| formula | space group | case | theory | remark | result | expt. |
|---|---|---|---|---|---|---|
| MnSr₂O₃ | Immm, orthorhombic | at the lattice parameters of Sr₂CuO₃ | hybrid DFT (HSE06) | - | calculated E_g 0.00 eV | - |
| Tl₂NaKBr₄ | P2/m, monoclinic | - | DFT (PBEsol) | - | frequency of the lowest Γ-point optical mode (negative values denote imaginary frequencies) 25.65 cm^-1; average high-frequency dielectric constant 3.764; directionally averaged long-wavelength refractive index 1.940 | - |
| In₅P₃Sb₂ | R3m, rhombohedral | - | PET-OMAD-S (machine-learned potential) | without LO-TO splitting | highest phonon wavenumber at q = 0 (without LO–TO splitting) 309 cm^-1 | - |
| Mg2Zn2S3Te | R3m | +1.5% biaxial strain in the (0001) plane, other dimensions held | hybrid DFT (HSE06) | without LO-TO splitting | highest phonon wavenumber at q = 0 (without LO–TO splitting) 383 cm^-1 | - |
| InGa3N3As | P3m1 | - | hybrid DFT (HSE06) | - | volume 14.9 Å3/atom | - |
| AuSn | P6/mmm | on the lattice of CuSn | DFT (r2SCAN) | - | average nearest-neighbor distance ⟨d_NN⟩ 2.715 Å; mean distance d_avg of the 10 nearest atoms from the Au site 2.720 Å | - |
| SnNi₄Y | Cmmm, orthorhombic | - | DFT (PBEsol) | - | θ_D^el 389.1 K | - |
| PbZn3S4 | I-42m | - | DFT (PBEsol) | - | hole effective mass (harmonic mean over directions) 0.973 m₀; G_Hill 6.59 GPa; VRH-averaged elastic modulus E 19.11 GPa; elastic stiffness constant C11 84.32 GPa; elastic stiffness constant C12 56.38 GPa; elastic stiffness constant C13 56.27 GPa | - |
| PtMoW₂ | P4/mmm, tetragonal | - | hybrid DFT (HSE06) | doubtful: it includes the strain energy of another functional's geometry | heat of formation 0.02 eV per atom | - |
| AgCuZnSnTe4 | I-4 | - | MACE-MPA-0 (machine-learned potential) | - | heat of formation -0.25 eV per atom | - |
| Ag₂K₂SeTe | P6̄m2, hexagonal | - | hybrid DFT (HSE06) | - | electron effective mass m* 0.14 m₀ | - |
| YSH | P6̄m2, hexagonal | - | hybrid DFT (HSE06) | - | calculated E_g 2.51 eV | - |
| CaYPt4In2 | P-6m2 | - | optB88-vdW | - | density of states within about 0.2 eV of the Fermi energy 0.387 states/eV per atom | - |
| Al₂Ca₃O₆ | I4/mmm, tetragonal | - | DFT (PBEsol) | - | heat of formation -3.05 eV per atom | Al2Ca3O6 (Pa-3): formation enthalpy -3587.8 kJ/mol (298.15 K) |
| LiAg2NbSe4 | P-42m | - | LAK | - | heat of formation -0.73 eV per atom | - |
| SnZnTi₆ | Pm3̄, cubic | - | PET-OMAD-S (machine-learned potential) | - | G_Hill 50.11 GPa; VRH-averaged elastic modulus E 130.5 GPa; elastic stiffness constant C11 195.7 GPa; elastic stiffness constant C12 66.66 GPa; elastic stiffness constant C44 42.29 GPa; polycrystalline Poisson's ratio ν (Hill average) 0.302 | - |
| WZr₄ | I4/m, tetragonal | - | PET-OMat-S (machine-learned potential) | without LO-TO splitting | highest phonon wavenumber at q = 0 (without LO–TO splitting) 179 cm^-1 | - |
| 4H-SnSe2 | P63mc | - | BEEF-vdW | - | frequency of the lowest Γ-point optical mode (negative values denote imaginary frequencies) 13.34 cm^-1 | - |
| Fe₂LaSi | C2/m, monoclinic | - | optB88-vdW | - | density of states within about 0.4 eV of the Fermi energy 0.844 states/eV per atom; spin polarization near E_F -11.01 %; largest local magnetic moment (spin contribution) 1.451 μ_B | - |
| ScPdSi | P-6m2 | - | DFT (r2SCAN) | - | volume 16.6 Å3/atom | - |
| CoFeLaP₂ | I4̄m2, tetragonal | - | DFT (PBEsol) | - | heat of formation -1.11 eV per atom | - |
| Sn2BiSbTe5 | R3m | - | BEEF-vdW | - | volume 36.5 Å3/atom | - |
| SnHg₂SiP₄ | I4̄, tetragonal | - | DFT (r2SCAN) | - | volume 23.2 Å3/atom | - |
| AlSc₃N | Pm3̄m, cubic | - | DFT (PBEsol) | - | polycrystalline Poisson's ratio ν (Hill average) 0.189; longitudinal sound velocity v_l (polycrystalline) 8.283 km s⁻¹; transverse elastic wave velocity in the polycrystal 5.131 km s⁻¹; θ_D^el 658.3 K | - |
| CuK₄CsO₂Se | P4/mmm, tetragonal | uniaxial strain ε = -0.75% along [001] | DFT (r2SCAN) | - | ε(0) 8.0 | - |
| ZrTiNi2Ge4 | P4mm | at 5 GPa | DFT (r2SCAN) | - | length of lattice vector a 3.705 Å; c-axis length 8.618 Å; density ρ 7.678 g/cc; average nearest-neighbor distance ⟨d_NN⟩ 2.514 Å; shortest bond length from Ti to its first coordination sphere 2.701 Å; longest Ti bond length in the first coordination shell 2.806 Å | - |
| Ga₂WTi₅ | I4/mmm, tetragonal | - | DFT (r2SCAN) | doubtful | electron-phonon resistivity at 300 K 86.0 μΩ cm | - |
| Ni₂Co | I4/mmm, tetragonal | (001) plane strained biaxially by +0.5% | DFT (PBEsol) | - | density of states within about 0.2 eV of the Fermi energy 1.007 states/eV per atom; Fermi-surface average of v_F 3.346 10⁵ m/s; spin polarization near E_F -68.94 %; largest local magnetic moment (spin contribution) 1.731 μ_B; E(ε) − E(0) 0.574 meV per atom; average in-plane normal stress (+ tensile, − compressive) 1.617 GPa | - |
| AlB₃N₄ | P4̄3m, cubic | - | DFT (PBEsol) | - | bulk modulus B_0 317 GPa | - |
| Ag₂YLaTe₄ | P2₁, monoclinic | - | DFT (PBEsol) | - | electron effective mass m* 0.54 m₀ | - |
| PbAuCs₂F₆ | Fm3̄m, cubic | - | DFT (r2SCAN) | - | calculated E_g 0.00 eV | - |
| SrBa₃C₈ | C2, monoclinic | - | optB88-vdW | doubtful | hole effective mass (harmonic mean over directions) 4.277 m₀ | - |